Crystal	Symmetry	System	Theory	Remark	Result
ScLiO2	R-3m	-	GGA-PBEsol	-	computed E_gap 3.74 eV
Y2In2Se3S3	P1	-	GGA-PBEsol	-	transverse acoustic velocity vT in polycrystalline form 1.910 km s⁻¹; elastic-constant Debye temperature TD 218.8 K
RbLiPdF6	P312	-	GGA-PBEsol	-	bulk modulus B0 27 GPa
Cd4Zn2Al	I4/mmm	-	MACE-MPA-0 (machine-learned potential)	doubtful: it relaxed to a cell whose proportions differ from the given one's by over 8%	bulk modulus B0 43 GPa
MnNi5	Cmmm	-	HISS	doubtful	frequency of the lowest Γ-point optical mode (negative values denote imaginary frequencies) 146.6 cm⁻¹
BeZnS2	R3m	-1.6% biaxial strain in the (0001) plane	PBEsol on HSE06 bands with spin–orbit coupling	-	300 K electron mobility averaged over x, y and z 175.8 cm2/V·s; mean μe in the strained plane at 300 K 157.4 cm2/V·s; μn (300 K, normal to strain plane) 212.7 cm2/V·s; direction-averaged hole drift mobility at 300 K 73.20 cm2/V·s; average μh in the strain plane at 300 K 92.97 cm2/V·s; out-of-plane hole mobility at 300 K (normal to the strain plane) 33.66 cm2/V·s
AgNi2VS4	P-42m	+1.2% uniaxial strain parallel to [110]	HSE	-	highest spin magnetic moment among all atomic sites 0.964 μ_B; energy relative to the unstrained structure 0.375 meV atom⁻¹; uniaxial normal stress (compression negative) 0.454 GPa
MgPd2Zn3	P6/mmm	-	r²SCAN	-	a-axis length 5.083 angstrom; c 4.282 angstrom; density 7.508 g/cm3; mean NN distance 2.625 angstrom